geikielite (MgTiO3) (R-3, no. 148) by r2SCANh -> aggregate shear modulus 98.3 GPa, E (polycrystalline average) 250 GPa, orientation-averaged Poisson's ratio 0.274, elastic constant C11 356 GPa, elastic constant C12 150 GPa, elastic constant C13 93.5 GPa
Lu2O3 (Ia-3) by HSE06 -> aggregate shear modulus 75.2 GPa, E (polycrystalline average) 195 GPa, orientation-averaged Poisson's ratio 0.296, elastic constant C11 245 GPa, elastic constant C12 116 GPa, elastic constant C13 116 GPa; vs experimental value: shear modulus = 69.31 GPa (Mn2O3 type, polycrystal, 293 K, 96% dense, resonance), Young's modulus = 200 GPa (ceramic), Poisson's ratio = 0.287 (Mn2O3 type, polycrystal, 293 K, 96% dense, resonance)
dioptase (CuSiO3·H2O) by revPBE+D3 -> aggregate shear modulus 38.4 GPa, E (polycrystalline average) 100 GPa, orientation-averaged Poisson's ratio 0.307, elastic constant C11 142 GPa, elastic constant C12 65.2 GPa, elastic constant C13 53.6 GPa
Ba4Ru3O10 (Cmce, no. 64) by HSE06+D3 -> aggregate shear modulus 55.2 GPa, E (polycrystalline average) 143 GPa, orientation-averaged Poisson's ratio 0.298, elastic constant C11 202 GPa, elastic constant C12 80.5 GPa, elastic constant C13 74.1 GPa